Computed values

- monoclinic hafnium dioxide, mercury on the hafnium site, charge -1, spin 1/2, about C1 symmetry, nucleus: O with 3 Hf at 2.13 to 2.20 Å and 1 Hg at 2.36 Å, 2.66 Å from the atom with the most spin: r2SCAN on HSE06 geometries (remark: in a test radical the isotropic part was over 25% off the all-electron value) isotropic ¹⁷O hyperfine coupling a -21.8 MHz, axial ¹⁷O hyperfine coupling b (A∥ = a + 2b) -14.7 MHz
- m-zirconium oxide, selenium on the oxygen site, charge +1, spin 1/2, on the O site with 3 Zr at a mean 2.09 Å, about C1 symmetry, nucleus: O with 3 Zr at 2.06 to 2.27 Å, 2.42 Å from the atom with the most spin: HSE06 hybrid DFT (remark: this charge is never the stable one) isotropic ¹⁷O hyperfine coupling a -48.2 MHz, axial ¹⁷O hyperfine coupling b (A∥ = a + 2b) -36.9 MHz, quadrupole coupling eQVzz/h of ¹⁷O -2.18 MHz, field-gradient asymmetry η 0.42, net spin on the atom (in its Voronoi cell) 0.222 electrons, net s spin on the atom (in its PAW sphere) 0.007 electrons